DFT results

[HSE06 hybrid DFT] In₅AlAs₄Sb₂ (space group P1): computed largest spacing between adjacent energy levels near the Fermi level = 0.371 eV, computed ε(lowest unoccupied) − ε(highest occupied) = 0.371 eV
[HSE06 hybrid DFT] Rh₃Pd (space group P4/mmm), (110) surface plane, d_slab = 3.8 Å (remark: doubtful: it includes the strain energy of another functional's geometry): surface energy per unit area = 2.31 J m-2